Calculated properties

GeSe (amorphous), reaction Ge-Ge + HCl → Ge-Cl + H-Ge of one molecule with one Ge-Ge bond, at one 2.5 Å bond picked as typical, with the attacked Ge bonded to 3 Se and 1 Ge, and the leaving Ge to 4 Ge at angles of 82°, 107° and 112° to the bond, in the product | r2SCAN+rVV10 (remark: a learned potential made the glass) | separation between the attacked Ge and the departing Ge: 3.86 Å | Ge(attacked)–Cl(molecule) distance: 2.15 Å | distance of the transferred hydrogen atom from the molecule's chlorine atom: 4.63 Å | distance between the leaving-group germanium and the transferring hydrogen: 1.55 Å